Relaxed structures from a DFT study of interstitial O near the interface of amorphous Al2O3 on amorphous SiO2

They can include metastable forms and reference structures, such as a clean host or a free molecule. Learned potentials proposed many of the starting structures, and made any amorphous part.

A periodic cell (Al52O149Si35, charge +1, net moment 1 μB), relaxed in r2SCAN:
236
Lattice="11 0 0 0 11 0 0 0 24.3453" pbc="T T T"
Al 2.418 8.358 0.029
Al 5.35 0.979 0.128
Al 2.495 2.89 0.126
O 2.884 6.317 0.171
Si 7.129 7.384 0.222
O 1.05 1.923 0.374
Si 8.902 5.122 0.395
O 4.218 8.674 0.354
O 4.059 2.131 0.505
Al 6.004 4.785 0.549
O 2.4 10.256 0.607
Al 0.904 0.18 0.754
Al 10.52 2.777 0.834
O 7.654 4.317 1.128
O 9.437 1.516 1.183
O 6.075 6.511 1.162
Al 9.861 7.737 1.194
O 8.102 8.287 1.212
O 9.548 6.016 1.629
Al 3.855 9.97 1.614
O 5.138 0.172 1.74
O 1.905 7.955 1.684
O 2.624 3.691 1.763
Al 2.399 6.267 1.91
O 5.432 4.073 2.04
Al 4.159 2.924 2.169
O 10.905 3.522 2.397
O 0.638 10.823 2.504
Al 8.499 1.243 2.567
O 10.57 8.478 2.556
Al 7.429 9.075 2.784
O 7.489 10.816 2.777
O 1.181 5.519 2.949
Al 5.436 6.736 2.904
Al 1.302 9.152 2.854
Al 7.104 4.077 2.97
Al 10.328 5.133 2.97
O 5.833 8.42 2.95
O 7.086 2.251 3.114
Al 1.506 3.652 3.199
O 3.689 6.395 3.168
O 3.095 9.815 3.193
Al 5.914 0.839 3.268
O 4.407 1.978 3.63
O 8.744 4.404 3.667
Al 0.318 0.822 3.913
O 1.631 1.971 3.912
O 6.356 5.547 3.912
O 9.605 1.339 3.962
O 8.462 8.398 4.017
O 10.155 6.245 4.324
Al 10.243 7.985 4.288
O 2.735 4.043 4.44
O 0.994 8.527 4.502
Al 3.862 10.222 4.719
O 5.537 10.797 4.68
Al 2.99 5.738 4.766
Al 3.151 2.31 4.993
Al 9.094 5.182 5.346
Al 9.408 2.355 5.399
O 10.842 3.36 5.385
O 0.242 10.868 5.457
O 2.988 0.498 5.602
O 6.096 7.893 5.671
Al 7.986 8.22 5.711
O 3.521 8.764 5.688
O 4.38 5.677 5.779
Al 6.188 5.885 5.757
O 8.356 3.624 6.032
O 7.957 6.402 5.958
Al 1.821 8.303 6.003
O 1.953 6.56 6.138
O 7.998 10.017 6.088
O 9.857 8.312 6.165
Al 6.494 10.961 6.221
Al 9.701 10.435 6.451
Al 1.587 0.139 6.595
O 6.587 1.598 6.604
O 9.512 1.239 6.737
O 3.51 2.933 6.687
O 10.241 5.479 6.732
Al 10.971 3.934 7.021
O 6.065 4.497 6.951
Al 4.616 8.49 7.031
Al 7.101 3.112 7.144
O 5.951 7.302 7.097
Al 4.316 4.534 7.246
O 5.598 9.922 7.263
O 1.637 9.506 7.375
Al 9.792 6.927 7.641
O 1.251 1.457 7.695
O 1.542 4.231 7.667
Al 1.831 5.94 7.89
O 10.102 10.488 8.199
Al 10.501 1.325 8.348
Al 2.506 2.799 8.251
O 3.554 5.903 8.309
O 10.106 3.127 8.364
O 0.434 6.973 8.46
O 8.723 8.143 8.516
O 3.927 8.836 8.63
O 8.664 5.721 8.732
O 7.34 3.3 8.944
O 4.229 3.639 8.969
Al 5.676 9.659 9.032
Al 2.343 9.426 9.063
Al 8.895 9.733 9.235
Al 8.952 4.071 9.332
O 7.296 10.447 9.32
Al 7.661 7.029 9.382
O 5.026 0.192 9.707
O 6.181 8.003 9.707
Al 5.814 3.679 9.823
O 1.898 2.746 9.933
O 2.375 10.905 9.988
Al 3.717 5.366 10.116
O 1.751 5.476 10.101
O 10.806 1.066 10.186
Al 0.65 6.891 10.246
O 1.844 8.231 10.339
O 5.609 5.334 10.361
Al 6.638 0.706 10.517
Al 1.55 1.277 10.844
O 9.474 9.91 10.849
O 8.267 1.275 10.931
O 9.757 4.19 10.876
O 5.889 2.452 11.108
O 7.75 6.764 11.123
O 3.971 6.883 11.138
Al 4.001 10.877 11.105
Si 9.622 0.46 11.217
Al 1.502 3.989 11.245
O 10.284 7.298 11.162
Al 5.832 7.01 11.251
Si 2.914 8.017 11.633
O 3.297 4.183 11.67
O 3.686 9.355 11.851
O 5.786 10.959 11.937
O 3.053 1.014 12.076
Si 9.02 7.114 12.129
O 0.919 2.43 12.202
O 7.57 4.019 12.227
Si 9.15 4.33 12.377
O 0.879 5.07 12.509
Si 6.41 3.006 12.605
O 10.171 0.668 12.721
O 1.994 7.448 12.813
O 5.995 7.785 12.819
O 9.241 5.794 13.032
O 8.561 8.295 13.123
Si 10.765 2.057 13.329
O 5.285 3.923 13.322
Si 3.677 4.058 13.272
O 9.72 3.253 13.408
Si 6.071 0.28 13.502
O 6.828 1.732 13.512
Si 1.612 6.038 13.556
Si 3.216 1.134 13.713
Si 7.077 8.449 13.809
O 3.096 2.722 14.004
O 3.021 5.331 14.031
O 6.878 10.053 14.121
O 4.63 0.525 14.188
O 2.101 0.241 14.449
O 0.623 6.41 14.75
O 0.141 1.79 14.866
O 7.067 7.754 15.265
Si 1.031 0.658 15.598
O 0.197 10.4 16.122
Si 10.946 6.536 16.195
O 9.765 5.45 16.436
O 10.314 8.011 16.425
O 1.808 1.307 16.832
Si 6.86 7.861 16.857
O 5.386 7.301 17.219
Si 10.665 9.361 17.242
O 1.115 6.295 17.273
O 7.068 9.436 17.316
O 8.136 1.201 17.613
O 7.784 6.75 17.587
O 1.704 3.753 17.653
Si 8.816 5.527 17.757
O 3.199 8.346 17.91
O 8.164 4.026 17.957
Si 1.858 2.233 18.132
O 9.429 9.99 18.05
Si 7.948 10.601 18.083
Si 1.853 5.249 18.235
O 3.408 5.705 18.25
Si 4.207 7.126 18.275
O 0.708 9.007 18.409
Si 7.99 2.534 18.596
O 3.289 2.013 18.863
O 9.739 6.045 18.993
Si 2.192 9.005 18.98
O 0.733 1.745 19.223
O 6.508 2.296 19.248
O 2.605 10.519 19.268
O 7.281 10.776 19.565
O 1.12 5.23 19.693
O 4.71 7.271 19.829
Si 3.319 0.791 19.929
O 9.04 2.451 19.858
O 4.821 0.402 20.238
Si 6.322 0.953 20.159
Si 10.681 5.732 20.268
O 2.32 8.111 20.33
Si 0.791 1.393 20.82
Si 3.651 7.512 21.039
O 9.76 4.705 21.104
O 2.376 1.229 21.202
Si 9.568 3.137 21.24
O 10.974 0.085 21.292
O -0.001 6.856 21.35
O 0.044 2.575 21.628
O 6.619 1.334 21.674
O 3.357 6.177 21.893
O 4.28 8.608 22.051
O 9.906 8.968 22.148
O 8.531 2.861 22.45
Si 10.106 10.512 22.549
Si 0.02 7.863 22.592
O 8.688 0.249 22.744
Si 7.705 1.522 22.833
O 1.522 8.357 22.922
O 2.485 4.045 23.232
Si 3.429 5.339 23.267
Si 5.062 9.124 23.332
O 5.142 10.696 23.367
O 6.473 8.331 23.477
O 4.96 4.886 23.57
O 8.003 6.193 23.859
O 10.493 7.314 24.021
O 10.833 10.496 23.977
O 6.873 1.73 24.202
O 10.022 4.147 24.215

A periodic cell (Al52O149Si35, charge +1, net moment 1 μB), relaxed in r2SCAN:
236
Lattice="11 0 0 0 11 0 0 0 24.3453" pbc="T T T"
Al 2.393 8.386 0.027
Al 5.357 0.993 0.124
Al 2.51 2.906 0.13
O 2.879 6.334 0.184
Si 7.132 7.411 0.231
O 4.198 8.689 0.349
O 1.06 1.946 0.361
Si 8.912 5.15 0.401
O 4.084 2.159 0.508
Al 6.012 4.811 0.571
O 2.383 10.278 0.583
Al 0.884 0.205 0.73
Al 10.532 2.807 0.827
O 7.665 4.342 1.134
O 9.459 1.533 1.161
O 6.077 6.538 1.168
Al 9.856 7.755 1.209
O 8.096 8.303 1.235
O 9.55 6.033 1.645
Al 3.837 10.002 1.59
O 5.139 0.182 1.733
O 1.863 7.98 1.682
O 2.647 3.715 1.758
Al 2.39 6.3 1.918
O 5.45 4.112 2.073
Al 4.181 2.954 2.171
O 10.931 3.543 2.389
Al 8.512 1.26 2.538
O 0.627 10.857 2.484
O 10.513 8.53 2.581
Al 7.415 9.091 2.806
Al 1.26 9.183 2.848
O 7.499 10.833 2.765
Al 5.443 6.769 2.899
Al 7.141 4.102 2.984
Al 10.329 5.143 2.987
O 1.203 5.539 2.974
O 5.811 8.456 2.958
O 7.097 2.266 3.098
Al 5.935 0.857 3.244
Al 1.528 3.683 3.188
O 3.698 6.43 3.164
O 3.071 9.861 3.166
O 4.429 1.991 3.624
O 8.771 4.358 3.695
Al 0.331 0.875 3.886
O 9.607 1.345 3.945
O 1.667 1.994 3.89
O 6.382 5.613 3.929
O 8.39 8.42 4.091
O 10.146 6.275 4.314
Al 10.194 8.002 4.306
O 2.78 4.065 4.429
O 0.971 8.553 4.495
Al 3.022 5.76 4.748
Al 3.874 10.276 4.662
O 5.561 10.829 4.675
Al 3.172 2.338 4.976
Al 9.119 5.198 5.333
Al 9.401 2.401 5.353
O 10.875 3.332 5.386
O 0.269 10.898 5.43
O 3.021 0.532 5.592
O 3.549 8.802 5.609
Al 6.213 5.948 5.748
O 4.392 5.734 5.815
Al 7.878 8.224 5.788
Al 1.86 8.331 5.948
O 8.007 6.403 6.026
O 8.369 3.654 6.064
O 1.975 6.59 6.104
Al 6.487 0.033 6.226
O 6.102 7.737 6.152
O 9.845 8.363 6.177
O 7.973 10.041 6.169
Al 9.717 10.439 6.372
Al 1.617 0.154 6.56
O 6.545 1.663 6.646
O 9.507 1.245 6.685
O 3.525 2.967 6.682
O 10.293 5.482 6.716
Al 4.713 8.511 6.879
Al 10.98 3.934 6.998
O 6.085 4.608 7.021
Al 7.097 3.179 7.147
Al 4.319 4.567 7.249
O 1.675 9.517 7.339
O 5.579 9.99 7.26
Al 9.795 6.915 7.583
O 1.272 1.453 7.685
O 1.538 4.238 7.681
Al 1.816 5.958 7.811
Al 2.516 2.816 8.24
O 10.118 10.504 8.155
Al 10.512 1.34 8.254
O 3.514 5.887 8.332
O 10.124 3.114 8.358
O 0.438 6.978 8.447
O 8.725 8.121 8.505
O 3.977 8.739 8.525
O 8.72 5.713 8.762
O 7.348 3.316 8.955
O 4.225 3.629 8.974
Al 2.404 9.377 9.001
Al 5.647 9.604 8.996
Al 8.829 9.758 9.016
Al 8.973 4.056 9.325
O 7.274 10.449 9.296
Al 7.726 6.998 9.428
O 6.215 7.943 9.649
O 4.995 0.108 9.719
Al 5.81 3.671 9.816
O 1.9 2.722 9.933
O 2.388 10.839 9.982
O 10.815 1.02 10.142
Al 3.682 5.337 10.12
O 1.716 5.454 10.179
Al 0.647 6.881 10.224
O 1.861 8.214 10.3
O 5.587 5.303 10.388
Al 6.576 0.691 10.502
Al 1.602 1.239 10.822
O 8.235 1.283 10.848
O 9.487 9.953 10.764
O 9.767 4.11 10.887
O 5.878 2.42 11.093
O 3.972 6.868 11.127
Al 3.99 10.802 11.132
Si 9.624 0.632 11.184
O 7.746 6.68 11.156
Al 5.825 6.966 11.228
O 10.268 7.302 11.155
Al 1.488 3.957 11.266
O 8.314 9.476 11.377
Si 2.887 7.971 11.624
O 3.291 4.146 11.677
O 3.645 9.308 11.911
O 5.773 10.925 11.937
O 3.07 0.982 12.072
Si 9.028 7.026 12.137
O 0.904 2.331 12.19
O 7.573 3.975 12.226
Si 9.157 4.261 12.385
Si 6.402 2.973 12.596
O 0.866 4.915 12.614
O 10.108 0.64 12.702
O 1.925 7.352 12.743
O 6.019 7.78 12.782
O 9.272 5.723 13.04
O 8.596 8.194 13.197
Si 10.773 2.005 13.347
O 5.281 3.876 13.326
Si 3.671 4.032 13.276
O 9.7 3.174 13.417
Si 6.077 0.247 13.499
O 6.847 1.69 13.481
Si 1.594 5.967 13.569
Si 3.222 1.107 13.714
Si 7.058 8.408 13.827
O 3.082 2.693 14.001
O 3.041 5.319 14.033
O 6.897 10.018 14.105
O 4.642 0.507 14.19
O 2.11 0.203 14.44
O 0.634 6.404 14.764
O 0.133 1.71 14.871
O 7.036 7.717 15.273
Si 1.06 0.61 15.615
O 0.236 10.355 16.147
Si 10.957 6.514 16.213
O 9.774 5.427 16.441
O 10.317 7.987 16.438
O 1.847 1.301 16.812
Si 6.855 7.834 16.879
O 5.383 7.275 17.231
O 1.128 6.271 17.283
Si 10.67 9.328 17.267
O 7.074 9.412 17.313
O 8.139 1.18 17.608
O 7.789 6.722 17.584
O 1.709 3.732 17.654
Si 8.83 5.507 17.77
O 3.187 8.307 17.905
O 8.179 4.005 17.965
O 9.43 9.973 18.05
Si 1.873 2.211 18.13
Si 7.949 10.585 18.089
Si 1.855 5.223 18.254
O 3.412 5.674 18.271
Si 4.203 7.099 18.288
O 0.703 8.976 18.439
Si 7.996 2.511 18.602
O 3.3 1.995 18.864
O 9.754 6.046 18.992
Si 2.198 8.982 18.984
O 0.741 1.702 19.197
O 6.509 2.277 19.238
O 2.629 10.498 19.232
O 7.279 10.76 19.566
O 1.114 5.2 19.703
O 4.715 7.263 19.834
Si 3.326 0.765 19.924
O 9.044 2.414 19.86
O 4.827 0.385 20.243
Si 6.326 0.943 20.166
Si 10.676 5.711 20.283
O 2.329 8.101 20.338
Si 0.787 1.37 20.804
O 9.726 4.684 21.083
Si 3.662 7.513 21.051
O 2.37 1.187 21.188
Si 9.581 3.113 21.236
O 10.946 0.081 21.268
O 0.006 6.814 21.38
O 0.077 2.585 21.59
O 6.624 1.341 21.674
O 3.375 6.184 21.908
O 4.297 8.622 22.041
O 9.909 8.944 22.129
O 8.576 2.816 22.463
Si 10.094 10.487 22.53
Si 0.018 7.853 22.6
O 8.661 0.197 22.733
Si 7.718 1.496 22.835
O 1.524 8.353 22.907
O 2.494 4.059 23.235
Si 3.433 5.355 23.288
Si 5.054 9.142 23.335
O 5.118 10.714 23.366
O 6.471 8.362 23.493
O 4.963 4.901 23.596
O 8.009 6.223 23.869
O 10.507 7.33 24.046
O 10.833 10.5 23.951
O 6.891 1.716 24.205
O 10.028 4.178 24.211

A periodic cell (Al52O149Si35), relaxed in r2SCAN:
236
Lattice="11 0 0 0 11 0 0 0 24.3453" pbc="T T T"
Al 2.377 8.444 0.032
Al 5.344 1.005 0.132
Al 2.486 2.913 0.128
O 2.865 6.346 0.18
Si 7.123 7.423 0.228
O 4.186 8.709 0.345
O 1.031 1.957 0.366
Si 8.891 5.161 0.398
O 4.058 2.159 0.499
Al 5.984 4.816 0.567
O 2.389 10.309 0.603
Al 0.878 0.221 0.769
Al 10.501 2.811 0.846
O 7.638 4.355 1.118
O 9.424 1.541 1.186
O 6.058 6.547 1.151
Al 9.845 7.771 1.218
O 8.085 8.32 1.229
O 9.533 6.049 1.633
Al 3.845 10 1.624
O 5.132 0.2 1.74
O 1.855 8.013 1.678
O 2.627 3.714 1.75
Al 2.367 6.327 1.906
O 5.424 4.103 2.057
Al 4.155 2.948 2.172
O 10.902 3.554 2.398
O 0.607 10.865 2.513
Al 8.495 1.272 2.581
O 10.509 8.528 2.596
Al 7.4 9.098 2.817
O 7.481 10.841 2.794
O 1.178 5.551 2.937
Al 5.412 6.796 2.881
O 5.777 8.488 2.903
Al 1.247 9.194 2.874
Al 7.116 4.115 2.98
Al 10.302 5.16 2.979
O 7.069 2.278 3.101
Al 1.506 3.691 3.174
O 3.67 6.451 3.15
O 3.058 9.872 3.187
Al 5.912 0.867 3.272
O 4.4 1.996 3.632
O 8.739 4.406 3.667
Al 0.31 0.88 3.934
O 1.652 1.998 3.859
O 6.343 5.63 3.888
O 9.585 1.349 3.979
O 8.368 8.369 4.069
O 10.157 6.265 4.325
Al 10.186 7.994 4.328
O 2.742 4.082 4.42
O 0.966 8.562 4.514
Al 2.988 5.778 4.742
Al 3.834 10.301 4.699
O 5.525 10.836 4.699
Al 3.126 2.346 4.979
Al 9.101 5.184 5.332
O 10.894 3.227 5.444
Al 9.408 2.324 5.452
O 0.226 10.901 5.472
O 2.954 0.546 5.609
O 3.544 8.824 5.639
Al 6.179 5.954 5.705
O 4.354 5.764 5.797
Al 7.876 8.203 5.784
O 8.369 3.624 6.032
O 7.974 6.375 6.007
Al 1.853 8.347 5.977
O 1.954 6.601 6.099
O 6.084 7.741 6.089
O 7.971 10.025 6.092
Al 6.5 0.013 6.236
O 9.827 8.335 6.178
Al 9.683 10.397 6.467
Al 1.56 0.169 6.617
O 6.54 1.648 6.639
O 3.49 2.965 6.67
O 10.29 5.448 6.699
O 9.446 1.193 6.783
O 6.042 4.576 6.892
Al 4.734 8.515 6.89
Al 10.976 3.898 7.032
Al 7.072 3.186 7.104
Al 4.301 4.558 7.226
O 5.664 9.945 7.303
O 1.674 9.521 7.367
Al 9.815 6.864 7.617
O 1.222 1.452 7.746
O 1.538 4.24 7.688
Al 1.833 5.952 7.803
Al 2.488 2.802 8.244
O 10.109 10.442 8.22
O 3.53 5.878 8.321
Al 10.402 1.29 8.409
O 10.129 3.095 8.379
O 0.467 6.959 8.444
O 8.767 8.071 8.523
O 3.997 8.732 8.527
O 8.778 5.661 8.773
O 7.278 3.471 8.866
O 4.226 3.615 8.954
Al 2.438 9.388 9.016
Al 5.724 9.52 9.038
Al 8.971 9.632 9.275
Al 8.957 3.981 9.354
Al 7.758 6.934 9.411
O 7.338 10.181 9.524
O 6.198 7.793 9.587
O 5.097 0.095 9.678
O 8.33 1.518 9.809
Al 5.797 3.636 9.814
O 1.925 2.733 9.946
O 2.486 10.865 9.966
Al 3.695 5.324 10.12
O 1.755 5.447 10.188
Al 0.686 6.868 10.221
O 10.922 0.951 10.253
O 1.883 8.22 10.31
Al 6.709 0.631 10.44
O 5.578 5.243 10.441
Al 1.669 1.242 10.831
O 9.812 4.087 10.892
O 9.657 9.744 10.866
O 5.987 2.377 11.072
O 7.783 6.685 11.148
O 3.991 6.858 11.114
Al 4.08 10.82 11.094
O 8.455 1.095 11.249
Al 5.852 6.915 11.22
O 10.328 7.176 11.187
Si 9.904 0.227 11.322
Al 1.502 3.955 11.278
Si 2.933 7.979 11.616
O 3.311 4.127 11.685
O 3.712 9.315 11.861
O 5.841 10.931 11.913
O 3.14 0.974 12.07
O 0.989 2.348 12.219
O 7.622 3.945 12.219
Si 9.065 6.997 12.153
Si 9.207 4.221 12.388
Si 6.449 2.948 12.584
O 0.902 4.929 12.63
O 10.383 0.486 12.831
O 2.004 7.371 12.772
O 6.026 7.747 12.77
O 9.281 5.679 13.063
O 8.606 8.187 13.143
O 5.325 3.864 13.297
Si 3.715 4.016 13.272
Si 10.867 1.973 13.358
O 9.726 3.08 13.383
Si 6.122 0.226 13.478
O 6.867 1.683 13.508
Si 1.652 5.976 13.569
Si 3.283 1.09 13.71
Si 7.104 8.385 13.777
O 3.161 2.673 14.021
O 3.087 5.301 14.039
O 6.949 10 14.074
O 4.687 0.455 14.185
O 2.161 0.209 14.457
O 0.699 6.412 14.776
O 0.234 1.794 14.91
O 7.04 7.72 15.25
Si 1.117 0.644 15.622
O 0.261 10.4 16.143
Si 10.993 6.533 16.204
O 9.806 5.449 16.439
O 10.358 8.01 16.422
O 1.907 1.292 16.848
Si 6.869 7.845 16.845
O 5.403 7.287 17.24
Si 10.696 9.358 17.245
O 1.141 6.291 17.303
O 7.088 9.426 17.289
O 8.159 1.197 17.595
O 7.809 6.742 17.565
O 1.725 3.742 17.674
Si 8.85 5.53 17.756
O 3.208 8.329 17.909
O 8.202 4.024 17.955
O 9.445 9.986 18.028
Si 1.899 2.222 18.148
Si 7.964 10.596 18.062
Si 1.867 5.238 18.266
O 3.424 5.692 18.283
Si 4.22 7.117 18.293
O 0.721 9.011 18.427
Si 8.017 2.527 18.587
O 3.32 2.023 18.903
O 9.762 6.066 18.992
Si 2.212 9.002 18.982
O 0.764 1.708 19.212
O 6.529 2.289 19.225
O 2.647 10.512 19.255
O 7.293 10.768 19.54
O 1.121 5.218 19.715
O 9.062 2.43 19.849
O 4.721 7.281 19.843
Si 3.343 0.779 19.945
Si 6.347 0.952 20.148
O 4.848 0.395 20.243
Si 10.68 5.731 20.286
O 2.328 8.11 20.33
Si 0.804 1.387 20.821
O 9.728 4.7 21.081
Si 3.658 7.527 21.053
O 2.386 1.197 21.212
Si 9.591 3.128 21.231
O 10.957 0.108 21.302
O 0.001 6.833 21.388
O 0.09 2.613 21.587
O 6.652 1.342 21.654
O 3.362 6.198 21.906
O 4.286 8.642 22.04
O 9.91 8.969 22.136
O 8.583 2.825 22.453
Si 0.018 7.875 22.608
Si 10.101 10.506 22.559
O 8.669 0.215 22.763
Si 7.719 1.511 22.836
O 1.524 8.383 22.903
O 2.476 4.069 23.232
Si 3.414 5.367 23.288
Si 5.047 9.158 23.336
O 5.127 10.729 23.361
O 6.461 8.371 23.487
O 4.946 4.908 23.583
O 8.007 6.244 23.859
O 10.838 10.504 23.981
O 10.513 7.36 24.055
O 6.868 1.746 24.186
O 10.006 4.181 24.217

A periodic cell (Al52O149Si35, charge -1, net moment 1 μB), relaxed in r2SCAN:
236
Lattice="11 0 0 0 11 0 0 0 24.3453" pbc="T T T"
Al 2.556 2.771 0.145
Al 2.381 8.598 0.107
Al 5.411 0.882 0.211
O 2.925 6.08 0.244
Si 7.173 7.321 0.253
O 1.069 1.865 0.407
O 4.212 8.566 0.381
Si 8.945 5.066 0.452
O 4.13 2.044 0.551
Al 6.021 4.688 0.568
O 2.549 10.277 0.755
Al 1.018 0.144 0.874
Al 10.54 2.713 0.907
O 6.083 6.437 1.119
O 7.679 4.281 1.161
O 9.464 1.455 1.286
Al 9.864 7.698 1.281
O 8.087 8.211 1.309
O 9.626 5.953 1.673
O 1.801 7.931 1.66
O 5.246 0.074 1.81
O 2.634 3.538 1.761
Al 2.357 6.255 1.882
Al 4.166 9.667 1.892
O 5.435 4.037 2.071
Al 4.191 2.858 2.216
O 10.922 3.479 2.451
O 0.676 10.763 2.589
Al 8.504 1.238 2.669
O 10.49 8.446 2.681
O 5.679 8.469 2.716
Al 5.411 6.702 2.806
Al 7.376 9.038 2.884
O 7.559 10.77 2.918
Al 7.146 4.066 3.007
O 1.235 5.455 2.986
Al 1.287 9.066 2.989
O 7.062 2.224 3.081
Al 10.315 5.07 3.093
O 3.689 6.395 3.082
Al 1.546 3.599 3.178
O 3.109 9.605 3.321
Al 5.936 0.787 3.392
O 4.431 1.874 3.651
O 8.748 4.337 3.734
O 6.382 5.621 3.825
Al 0.273 0.806 3.942
O 1.558 1.975 4.041
O 9.59 1.373 4.077
O 8.282 8.287 4.178
O 2.883 3.927 4.313
Al 10.133 7.9 4.39
O 10.211 6.164 4.467
Al 3.028 5.638 4.627
O 0.9 8.478 4.627
O 5.514 10.509 4.6
Al 3.84 10.019 4.894
Al 3.195 2.242 4.982
Al 9.154 5.052 5.486
O 0.213 10.885 5.461
O 3.04 0.461 5.579
Al 9.367 2.293 5.582
O 10.65 3.511 5.626
O 4.465 5.497 5.598
Al 6.22 5.863 5.697
O 2.01 6.317 5.898
O 7.933 6.253 5.903
O 3.393 8.591 5.861
O 6.531 1.489 5.971
Al 7.827 8.049 5.956
O 8.241 3.518 6.122
Al 1.688 8.083 6.139
O 9.823 8.324 6.235
Al 6.438 10.794 6.159
O 6.021 7.582 6.306
O 7.949 9.88 6.269
Al 1.595 0.242 6.524
Al 9.717 10.288 6.489
O 3.558 2.924 6.684
O 9.466 1.086 6.89
Al 6.834 2.889 6.917
O 6.088 4.522 7.068
Al 4.327 4.553 7.108
O 10.037 5.564 7.091
O 5.323 9.87 7.108
Al 4.544 8.161 7.161
Al 10.886 4.059 7.268
O 1.666 9.741 7.398
O 1.319 1.562 7.647
O 1.562 4.318 7.661
Al 10.189 7.22 7.735
Al 1.983 6.028 7.771
O 0.972 7.484 7.754
O 3.783 6.38 7.95
O 10.607 10.307 8.09
Al 2.522 2.901 8.245
Al 10.639 1.227 8.307
O 10.173 2.995 8.504
O 8.525 7.81 8.499
O 6.583 2.553 8.605
O 3.834 8.927 8.721
O 4.09 4.065 8.887
Al 5.358 9.991 8.86
O 7.043 10.766 8.907
Al 2.199 9.479 9.099
O 4.732 0.57 9.42
O 7.975 4.649 9.413
Al 6.151 4.091 9.464
O 10.352 6.42 9.479
Al 7.851 9.266 9.457
Al 8.585 6.309 9.597
O 1.994 5.729 9.737
Al 9.07 3.318 9.832
Al 3.906 5.756 9.759
O 6.226 8.602 9.806
Al 6.444 1.261 9.886
O 1.795 2.83 9.951
O 5.711 5.727 10.046
O 2.239 10.973 10.028
O 10.739 0.953 10.141
O 8.324 1.703 10.327
O 1.782 8.295 10.435
O 8.906 10.026 10.609
Al 0.579 6.916 10.664
Al 3.956 0.128 10.942
Si 9.341 0.521 10.924
Al 1.445 1.335 10.907
O 5.975 2.961 10.926
Al 1.725 4.339 10.901
O 4.043 7.092 11.005
Al 5.954 7.295 11.015
O 8.004 7.004 11.113
O 10.021 3.994 11.153
O 5.813 0.356 11.532
O 3.299 4.267 11.647
Si 3.025 8.226 11.582
O 10.509 7.8 11.733
O 3.791 9.584 11.71
O 3.066 1.238 11.976
O 1.06 5.639 12.039
Si 9.142 7.286 12.341
O 0.751 1.991 12.408
O 7.717 4.18 12.353
O 9.466 0.794 12.503
Si 6.411 3.281 12.472
Si 9.302 4.331 12.585
O 6.012 7.884 12.655
O 2.303 7.74 12.947
Si 6.066 0.484 13.135
O 9.425 5.852 13.068
Si 3.685 4.168 13.212
Si 10.455 1.792 13.331
O 6.791 1.935 13.296
O 5.301 4.162 13.269
Si 1.709 6.313 13.426
O 8.509 8.3 13.4
Si 3.22 1.275 13.606
O 9.82 3.254 13.666
Si 6.946 8.603 13.727
O 6.841 10.233 13.761
O 4.655 0.616 13.92
O 3.161 2.842 13.998
O 2.934 5.398 13.962
O 2.173 0.382 14.436
O 0.613 6.5 14.58
O 10.692 1.077 14.756
O 6.65 8.011 15.198
Si 0.994 0.538 15.526
Si 0.033 6.545 16.084
O 0.707 10.148 16.27
O 9.891 5.43 16.391
O 10.372 7.986 16.429
O 1.427 1.593 16.639
Si 6.828 7.962 16.786
O 1.266 6.297 17.084
O 7.197 9.5 17.243
O 7.835 6.781 17.255
Si 10.807 9.284 17.289
O 5.444 7.404 17.393
O 8.195 1.286 17.527
Si 8.856 5.6 17.645
O 1.762 3.812 17.75
O 8.196 4.104 17.899
O 9.574 10.123 17.89
Si 1.78 2.245 18.042
O 3.209 8.384 18.048
Si 8.067 10.681 17.981
Si 1.883 5.334 18.213
O 3.442 5.757 18.303
Si 4.238 7.175 18.394
Si 8.04 2.6 18.534
O 3.255 1.807 18.558
O 0.659 8.841 18.587
O 9.67 6.21 18.923
Si 2.16 8.947 19.137
O 0.742 1.748 19.204
O 6.575 2.334 19.216
O 2.52 10.464 19.466
O 7.38 10.815 19.455
O 1.05 5.426 19.606
Si 3.341 0.797 19.823
O 9.102 2.49 19.772
O 4.736 7.246 19.944
O 4.868 0.44 20.072
Si 6.392 0.953 20.08
Si 10.605 5.863 20.217
O 2.324 8.013 20.443
Si 0.883 1.518 20.823
O 9.685 4.773 20.969
O 2.505 1.459 21.076
Si 9.569 3.204 21.166
Si 3.663 7.438 21.154
O 0.204 0.199 21.442
O 10.922 6.893 21.392
O 0.071 2.712 21.546
O 6.709 1.191 21.615
O 3.385 6.085 21.963
O 4.291 8.57 22.113
O 10.014 9.081 22.135
O 8.491 2.909 22.335
Si 0.02 7.905 22.642
Si 10.264 10.587 22.633
O 8.871 0.376 22.795
Si 7.748 1.532 22.792
O 1.552 8.313 22.986
O 2.571 3.875 23.201
Si 3.473 5.2 23.32
Si 5.09 9.051 23.398
O 5.218 10.617 23.419
O 5.028 4.765 23.548
O 6.512 8.267 23.508
O 8.081 6.153 23.9
O 6.884 1.711 24.138
O 10.441 7.396 24.059
O 10.968 10.452 24.068
O 10.025 4.058 24.246
